Compound & Case & Theory & Remark & Barrier to migrate 10 Å from its lowest site [eV] \\
\hline
single interstitial K atom in a-HfO2 & defect charge +1, ensemble average over cells & DD-PBE0 on r²SCAN geometries & not checked against measurements; a learned potential made the glass; a lower path may be missing; may be too low, as a lower state was found & 4.45 \\
single interstitial Co atom in a-Y2Si2O7 & defect charge +2, ensemble average over cells & r²SCAN & not checked against measurements; a learned potential made the glass; a lower path may be missing & 2.46 \\
an extra W atom in amorphous GeS2 & charge 0, mean over cells & r²SCAN+rVV10 on r²SCAN geometries & not checked against measurements; a learned potential made the glass; a saddle is unconfirmed; the guest binds to a flaw of the glass in some cells; a lower path may be missing & 4.71 \\
single interstitial Rh atom in a-La2Si2O7 & defect charge 0, ensemble average over cells & DD-PBE0 on r²SCAN geometries & not checked against measurements; a learned potential made the glass & 1.63 \\
added lanthanum atom in amorphous SiOₓ at x = 1.75 & defect charge +1, ensemble average over cells & r²SCAN+rVV10 on r²SCAN geometries & not checked against measurements; the glass is a bond-switching model; a lower path may be missing & 2.93 \\
single interstitial Mo atom in a-Ta3N5 & defect charge 0, ensemble average over cells & HSE06 on r²SCAN geometries & not checked against measurements; a learned potential made the glass; charge or spin leaves the guest in some cells; a saddle is unconfirmed & 3.66 \\
single interstitial Ti atom in a-HfAl2O5 & defect charge 0, ensemble average over cells & PBEsol on r²SCAN geometries & not checked against measurements; a learned potential made the glass; a lower path may be missing; charge or spin leaves the guest in some cells & 2.97 \\
densified glassy SiO2 with a single Co interstitial & defect charge +1, ensemble average over cells & r²SCAN & not checked against measurements; the glass is a bond-switching model & 0.70 \\
single interstitial Ni atom in a-WO3 & defect charge +2, ensemble average over cells & PBEsol on r²SCAN geometries & not checked against measurements; a learned potential made the glass & 1.85 \\
interstitial metal atom, Zr, in a-SiN:H with hydrogen concentration of 20 at.% & defect charge 0, ensemble average over cells & r²SCAN & not checked against measurements; the glass is a bond-switching model; a lower path may be missing; a saddle is unconfirmed; the guest binds to a flaw of the glass in some cells & 5.21 \\
single interstitial Rh atom in a-MgSiO3 & defect charge +1, ensemble average over cells & HSE06 on r²SCAN geometries & not checked against measurements; a learned potential made the glass; the glass settles at the lowest site, which raises the barrier & 2.35 \\
an extra Ag atom in hydrogenated amorphous silicon carbonitride (SiCN:H) with 39% H & charge 0, mean over cells & DD-PBE0 on r²SCAN geometries & not checked against measurements; the glass is a bond-switching model & 0.72 \\